Computed values

We ran MACE-MPA-0 (machine-learned potential) on HfSn₂GeSi₂N₈ (Pm) (remark: doubtful: the cell and its end members may not have kept one structure) and found that its ΔH_mix relative to Sn₃GeSi₂N₈ (Pm) and Hf₃GeSi₂N₈ (Pm) is 6.654 meV per atom.